Calculated properties

Within HSE06 on r2SCAN geometries, an In atom (neighbours O at 2.09, 2.10, 2.16, 2.19 and 2.23 Å; nearest metal Ga at 3.16 Å; 2.49 Å from the defect) at an O vacancy (charge +1; the missing O was bonded to 3 In and 1 Ga; nearest metals Ga at 1.8 Å, In at 2.4 Å, In at 2.5 Å, In at 2.6 Å and Zn at 3.0 Å) in non-crystalline In–Ga–Zn oxide with [In]:[Ga]:[Zn] = 1:3:2 (remark: not checked against measurements; a learned potential made the glass; this method's Ga and In couplings were 30 to 70% too small in two measured radicals; the isotropic part lacks core polarization; this form is never the stable one in HSE06) is found to have an isotropic ¹¹⁵In HFCC of 125 MHz, a weakest principal hyperfine coupling to the indium-115 nucleus of 120 MHz, a ¹¹⁵In hyperfine interaction along the principal axis of second-strongest coupling of 120 MHz and an A_max(¹¹⁵In) (hyperfine principal value of largest magnitude) of 134 MHz.